Computed values

TM gives tetragonal Hg2SiTe4 in I-42m, tetragonal (remark: doubtful) a hole conductivity effective mass (directional harmonic mean) of 0.207 m_0. HSE06 predicts that K3RbLi4Te4 in I4mm (remark: doubtful) has a hole conductivity effective mass (directional harmonic mean) of 0.663 m_0. LDA gives monoclinic Mg3S2Te in Cm, monoclinic a hole conductivity effective mass (directional harmonic mean) of 0.558 m_0. r2SCAN predicts that monoclinic In5Ga3P4As4 in Cm, monoclinic has a hole conductivity effective mass (directional harmonic mean) of 0.150 m_0 and an alloy formation enthalpy from the Pmc21 parent compounds In2PAs and Ga2PAs of 26.45 meV per atom.